Calculated properties

* Mo<sub>2</sub>TiSiC<sub>4</sub> (P3m1), neutral Mo vacancy (site 3 of 4), 48-atom cell: GGA-PBEsol density of states within about 0.4 eV of the Fermi level 0.351 states/eV per atom
* Al<sub>2</sub>PSb (R3m), neutral antisite P on the Al sublattice (next to 1 P and 3 Sb), 28-atom cell, from the pure elements: PET-OMat-S (machine-learned potential) formation energy 1.7 eV
* Ga<sub>2</sub>InAlSbAs<sub>3</sub> (Pm): r²SCAN formation energy -0.4 eV per atom
* VHfO<sub>4</sub> (Pmc2<sub>1</sub>): r²SCAN density of states within about 0.4 eV of the Fermi level 0.128 states/eV per atom, spin polarisation near the Fermi level 99.52 %, largest spin moment on one atom 1.071 μB
* Ge2SiN4 (Cc): SevenNet-0 (machine-learned potential) shear modulus (Hill average) 105.3 GPa, Young's modulus (Hill average) 269.6 GPa
* SnGeSSe (Pm), neutral S vacancy (next to 3 Sn), 32-atom cell, from the pure elements: rev-vdW-DF2 formation energy 2.2 eV
* Ti<sub>5</sub>HfN<sub>6</sub> (C2/m): optB88-vdW density of states within about 0.4 eV of the Fermi level 0.404 states/eV per atom
* CdZn4Se5 (R3m), As substituting for Se (site 2 of 5), 6.67% As: GGA-PBE lattice constant a 4.113 Å, lattice constant c 50.62 Å, mean distance from the doped site to its 4 nearest neighbours 2.435 Å, change in volume per atom -0.191 %
* InSbSe<sub>3</sub> (R3m), free-standing 2D crystal, 2 layers: vdW-DF-cx (remark: doubtful) ionization energy 5.0 eV
* NiFeMn (P3m1): GGA-PBE (remark: doubtful: it includes the strain energy of another functional's geometry) formation energy 0.1 eV per atom
* AlInPAs (R3m), neutral antisite In on the P sublattice, 28-atom cell, from the pure elements: rSCAN (remark: doubtful: it includes the strain energy of another functional's geometry) formation energy 3.6 eV
* Yb<sub>4</sub>SeS<sub>3</sub> (Pm-3m): r2SCAN+rVV10 (remark: doubtful: it includes the strain energy of another functional's geometry) energy of mixing from YbSe and YbS in the Fm-3m structure 14.79 meV/atom
* GaAlP2 (Pmc21), (010) surface, 13.4 Å film: GGA-PBE electron affinity 4.1 eV
* NiCoSi<sub>2</sub> (P2<sub>1</sub>), (001) surface, 4.4 Å film: GGA-PBE density of states within about 0.2 eV of the Fermi level 0.545 states/eV per atom
* alpha-AgF<sub>2</sub>, free-standing 2D crystal, 1 layer: PBE+D3(BJ) work function 7.1 eV
* WMo<sub>3</sub>O<sub>12</sub> (P1): B3LYP (remark: doubtful: it includes the strain energy of another functional's geometry) energy of mixing from WO3 and MoO3 in the P21/c structure 3.200 meV/atom
* In<sub>2</sub>SeS (P-3m1), free-standing 2D crystal, 1 layer: revPBE+D3(BJ) formation energy -0.4 eV per atom
* KCs<sub>2</sub>TeH (P4/mmm): PBE+D3(BJ) highest zone-centre vibration of the computed cell 807.8 cm⁻¹
* MgCd4Zn3O8 (Pm), Ga substituting for Cd (site 2 of 4), 25% Ga: mBJ computed widest gap near the Fermi level 1.500 eV, computed gap between filled and empty levels 0.000 eV
* Ir<sub>3</sub>WO<sub>8</sub> (R-3), O-site N (next to 3 Ir), 12.5% N: r²SCAN density of states within about 0.4 eV of the Fermi level 0.175 states/eV per atom
* WSSe, neutral antisite S on the W sublattice in a sheet, 36-atom cell: GGA-PBE (remark: doubtful) electron affinity 4.3 eV
* CdI2-type FeBr<sub>2</sub>, free-standing 2D crystal, 2 layers: GGA-PBEsol density of states within about 0.2 eV of the Fermi level 0.936 states/eV per atom, spin polarisation near the Fermi level -100 %, largest spin moment on one atom 3.545 μB
* MoWTe<sub>4</sub> (Pmn2<sub>1</sub>): PBE+D3(BJ) lattice constant a 3.474 Å, lattice constant b 6.291 Å, lattice constant c 13.34 Å, density 9.002 g/cm³, mean distance to the nearest neighbour 2.731 Å, mean spacing of the layers 6.670 Å
* Cd2HgSTe2 (Imm2), (010) surface, 8.9 Å film: GGA-PBEsol electron affinity 4.2 eV